With r2SCAN+rVV10, we obtain for the Hf2S (10-12)/CuAlSe2 (110) interface (remark: this method failed a lab check: work of separation) a work per unit area to separate the interface into two free surfaces of 2.31 J m⁻².

With r2SCAN+rVV10 with HSE06 band edges, we obtain for 1L-MoSTe/1L-WSeTe (remark: this method failed a lab check: barrier for holes) a valence band offset (bottom layer relative to the top layer) of 0.080 eV.

Calculations on the SrSn2As2 (0001)/LaZn5 (10-10) interface with r2SCAN+rVV10 yield a work per unit area to separate the interface into two free surfaces of 1.01 J m⁻², a shortest nearest-neighbor distance across the interface of 2.70 Å and a contact potential difference V_CPD of 0.55 eV.

Calculations on TiN(001)/Si(001) interface with interstitial H (0.67×10¹⁴/cm²) with r2SCAN (remark: an idealized interface; this method failed its lab check) yield a dopant-induced shift of the electron Schottky barrier of -0.02 eV.

Calculations on amorphous SiO0.44N1.04 deposited on 1L MoS2 with r2SCAN (remark: a learned potential made the glass; this method failed its lab check) yield a gate dielectric density of 2.609 g/cc and an electronic dielectric constant of the gate insulator of 3.225.

Calculations on the ScAl3N4 (010)/Au (111) interface with r2SCAN+rVV10 (remark: this method missed its lab check) yield an electronic contribution to the film's out-of-plane dielectric constant of 4.81.

With r2SCAN+rVV10 with HSE06 band edges, we obtain for monolayer PdSe2 on Zr(0001) (remark: the sheet didn't stay whole; this method failed a lab check: a barrier's change between two contacts, against spectra) an electron injection barrier of 1.346 eV and a hole injection barrier of 0.899 eV.

With r2SCAN+rVV10, we obtain for the VRh3 (111)/NbBO4 (110) interface a shortest nearest-neighbor distance across the interface of 1.90 Å.

With r2SCAN with HSE06 band edges, we obtain for the interface between HfSi and CdZnTe2 (001) (remark: this method failed a lab check: a barrier's change between two contacts on one III–V crystal; this method failed a lab check: a barrier's change between two nitrides or other such compounds on Si or Ge) an electron injection barrier of 1.00 eV and a hole injection barrier of 0.47 eV.

Calculations on wurtzite-structured GaN (10−10) with a NiAl (110) overlayer with r2SCAN+rVV10 with HSE06 band edges yield an electron injection barrier of 1.33 eV.

Calculations on C2/m CuAl(11-2) on P63/m Ti3Se4(10-10) with r2SCAN+rVV10 yield a shortest nearest-neighbor distance across the interface of 2.41 Å.

Calculations on the Y3GaO6 (110)/NiSi3P4 (102) interface with r2SCAN+rVV10 with HSE06 band edges yield a valence band offset (film relative to the substrate) of -3.39 eV and a conduction band offset (film relative to the substrate) of 1.14 eV.

Calculations on amorphous Hf0.6Ca0.4O1.37N0.15 deposited on 4H-SiC with r2SCAN with hybrid band edges (remark: a learned potential made the glass) yield a valence band offset (semiconductor relative to the insulator) of 1.706 eV.

With r2SCAN+rVV10, we obtain for the hexagonal BN (0001)/hexagonal MoS2 (0001) interface a work per unit area to separate the interface into two free surfaces of 0.37 J m⁻², a shortest nearest-neighbor distance across the interface of 3.22 Å and an interface dipole (ID) of -0.21 eV.

Calculations on a HfGe2 (010) contact to Ba4As2O (001) with r2SCAN+rVV10 with HSE06 band edges (remark: this method failed a lab check: a barrier's change between two metals on one substrate) yield an electron injection barrier of 0.18 eV and a hole injection barrier of 0.95 eV.

With r2SCAN+rVV10, we obtain for the AlAs (110)/InGaP2 (100) [zincblende (110)] interface, lattice match 3 a reversible work per unit area to separate the interface into two free surfaces of 1.10 J m⁻², a distance between the closest film and substrate atoms of 2.34 Å and an interfacial dipole step Δ_dip of -0.24 eV.

With r2SCAN with HSE06 band edges, we obtain for the interface between Zr5Te4 and 6H-SiC (0001) (remark: this method failed its lab check) an electron injection barrier of 0.86 eV and a hole injection barrier of 2.05 eV.

Calculations on P63/mmc Tm(10-10) on Cmcm ZrSi2(021) with r2SCAN+rVV10 yield a work per unit area to separate the interface into two free surfaces of 3.42 J m⁻², a shortest nearest-neighbor distance across the interface of 2.76 Å and a contact potential difference V_CPD of -1.31 eV.

With r2SCAN+rVV10, we obtain for Pt(111) on Re-ended ReB2(0001) (rhenium diboride structure) a reversible work per unit area to separate the interface into two free surfaces of 5.94 J m⁻², a Young's contact angle of 0 deg and an interface distance d_int of 2.10 Å.

With r2SCAN with HSE06 band edges, we obtain for the interface between RhTe2 and AlGaSb2 (001) (remark: this method failed its lab check) an electron injection barrier of 0.56 eV and a hole injection barrier of 0.29 eV.

Calculations on the Al (100)/AgIn5Se8 (001) interface with r2SCAN+rVV10 (remark: this method failed a lab check: work of separation) yield a work per unit area to separate the interface into two free surfaces of 0.59 J m⁻².

With HSE06 + SOC, we obtain for the AlSb/InxAl1−xSb (x = 0.25) heterojunction on GaSb(001) a conduction band offset (second layer relative to the first layer) of -0.002 eV, a valence band offset (first layer relative to the second layer) of -0.191 eV, a calculated bandgap of the first layer of 1.456 eV and a calculated bandgap of the second layer of 1.262 eV.

With r2SCAN+rVV10 with HSE06 band edges, we obtain for rock salt-structured MgO (001) with a Li (110) overlayer an electron injection barrier of 1.92 eV.

With r2SCAN+rVV10, we obtain for δ-MoN-structured MoN (10−10) with a K (110) overlayer an interface distance d_int of 2.27 Å.

With r2SCAN+rVV10, we obtain for P4/mmm FePt(001) on P4/nmm LaCuOS(001) a shortest nearest-neighbor distance across the interface of 2.45 Å and an interface dipole (ID) of 0.50 eV.

Calculations on R-3c Ti2O3(01-12) on P-1 HfZrO4(001) [baddeleyite (001)] with r2SCAN+rVV10 with HSE06 band edges (remark: this method failed a lab check: a barrier's change between two metals on one substrate) yield an electron injection barrier of 0.69 eV and a hole injection barrier of 4.68 eV.

With r2SCAN+rVV10 with HSE06 band edges, we obtain for a ThTe (110) contact to LaYO3 (110) (remark: this method failed a lab check: a barrier's change between two metals on one substrate) an electron injection barrier of 1.75 eV and a hole injection barrier of 4.60 eV.

With r2SCAN+rVV10, we obtain for the Cr3Si (110)/ScNiBi (110) interface a shortest nearest-neighbor distance across the interface of 2.50 Å and an interface dipole (ID) of 0.45 eV.

Calculations on the interface between TiZn3 and Ge (001) with r2SCAN with HSE06 band edges (remark: this method failed its lab check) yield an electron injection barrier of 0.43 eV and a hole injection barrier of 0.22 eV.

Calculations on the AlInAs2 (100) [zincblende (110)]/Na4OI2 (001) interface with r2SCAN+rVV10 with HSE06 band edges yield a valence band offset (film relative to the substrate) of 0.37 eV and a conduction band offset (film relative to the substrate) of -1.96 eV.

With r2SCAN+rVV10, we obtain for zircon-structured HfSiO4 (100) with a Cd (0001) overlayer an interface distance d_int of 2.46 Å.

Calculations on the GeS (100)/monoclinic Al2O3 (100) interface with r2SCAN+rVV10 with HSE06 band edges yield a valence band offset (film relative to the substrate) of 2.64 eV and a conduction band offset (film relative to the substrate) of -2.31 eV.